compound, space group, theory, average interband contribution to Im(ε) in the 800–2500 nm range
AsHf₂Ni, P2₁/m, r²SCAN, 33
Nb₅Rh₄Zn, P4/mmm, r²SCAN, 41